Computed values

When Sr3La2I12 [P6/m] is calculated with r2SCAN+rVV10, the magnetic moment per atom is 0.00 Bohr magnetons per atom. When thallium(I) bromide [R-3] is calculated with r2SCAN+rVV10, the magnetic moment per atom is 0.00 Bohr magnetons per atom. We ran r2SCAN+U on MnPdF6 [I4/m] and found that its magnetic moment per atom is 0.62 Bohr magnetons per atom. We ran r2SCAN+U+rVV10 on K4Fe3Cl12 [I4/mmm] and found that its magnetic moment per atom is 0.00 Bohr magnetons per atom. We ran HSEsol on BaGa2GeTe6 [P1] and found that its magnetic moment per atom is 0.00 Bohr magnetons per atom. We ran DFT (PBE) on ZrVNi [Cmcm] and found that its magnetic moment per atom is 0.00 Bohr magnetons per atom. We ran DFT (PBE) on BaNbO2N [Pmc21] and found that its magnetic moment per atom is 0.00 Bohr magnetons per atom. When Sr2GeN2 [Cmce] is calculated with DFT (r2SCAN), the magnetic moment per atom is 0.00 Bohr magnetons per atom. When CaLa2TaSb5 [Cmcm] is calculated with DFT (r2SCAN), the magnetic moment per atom is 0.00 Bohr magnetons per atom. When Co(OH)F [Pmn21] is calculated with r2SCAN+rVV10, the magnetic moment per atom is 0.00 Bohr magnetons per atom. When Ni8O9 [Cm] is calculated with r2SCAN+U (remark: the magnetic order is undecided), the magnetic moment per atom is 0.35 Bohr magnetons per atom. We ran r2SCAN+rVV10 on Sr2Cu3O4Cl2 [I4/mmm] (remark: the magnetic order is undecided) and found that its magnetic moment per atom is 0.09 Bohr magnetons per atom. When Na2Fe2MoO5 [P-1] is calculated with r2SCAN+U, the magnetic moment per atom is 0.00 Bohr magnetons per atom. We ran DFT (r2SCAN) on BaPtF5 [P-1] and found that its magnetic moment per atom is 0.00 Bohr magnetons per atom. We ran DFT (r2SCAN) on U7As2N10 [P-3m1] and found that its magnetic moment per atom is 0.32 Bohr magnetons per atom. We ran DFT (r2SCAN) on Ba2Ag4HgAl5 [Amm2] and found that its magnetic moment per atom is 0.00 Bohr magnetons per atom. We ran r2SCAN+rVV10 on Li3GdCl6 [C2/m] (remark: the magnetic order is undecided) and found that its magnetic moment per atom is 0.70 Bohr magnetons per atom. We ran r2SCAN+rVV10 on La3BiSe3 [P4/nmm] and found that its magnetic moment per atom is 0.00 Bohr magnetons per atom. We ran DFT (PBE) on TmMgZn [P-62m] (remark: 4f moments left out) and found that its magnetic moment per atom is 0.00 Bohr magnetons per atom. We ran DFT (r2SCAN) on NaGeP [P213] and found that its magnetic moment per atom is 0.00 Bohr magnetons per atom. When PmNiO3 [Imma] is calculated with r2SCAN+U (remark: 4f moments left out), the magnetic moment per atom is 0.20 Bohr magnetons per atom. We ran r2SCAN+rVV10 on CdSc2Te4 [Fd-3m] and found that its magnetic moment per atom is 0.00 Bohr magnetons per atom. When ZrO2 [P42/nmc] is calculated with r2SCANh, the magnetic moment per atom is 0.00 Bohr magnetons per atom. When CsMnGaF6 [Imma] is calculated with r2SCAN+U, the magnetic moment per atom is 0.00 Bohr magnetons per atom. When V3O5(OH) [Cm] is calculated with hybrid DFT (HSE06), the magnetic moment per atom is 0.40 Bohr magnetons per atom. We ran hybrid DFT (HSE06) on Li7N2Cl [P-3m1] and found that its magnetic moment per atom is 0.00 Bohr magnetons per atom. We ran DFT (r2SCAN) on lanthanum yttrium oxide [Cm] and found that its magnetic moment per atom is 0.00 Bohr magnetons per atom. We ran DFT (r2SCAN) on CuCd2GaTe4 [I-42m] and found that its magnetic moment per atom is 0.00 Bohr magnetons per atom. We ran r2SCAN+U on Sr2CrNbO6 [Fm-3m] and found that its magnetic moment per atom is 0.00 Bohr magnetons per atom. We ran r2SCAN+rVV10 on Li3NdSb2 [P-3m1] (remark: 4f moments left out) and found that its magnetic moment per atom is 0.00 Bohr magnetons per atom. We ran DFT (r2SCAN) on LaAgBi2 [P4/nmm] and found that its magnetic moment per atom is 0.00 Bohr magnetons per atom. When BaMn2Ni2As3 [Cmc21] is calculated with DFT (r2SCAN), the magnetic moment per atom is 0.91 Bohr magnetons per atom.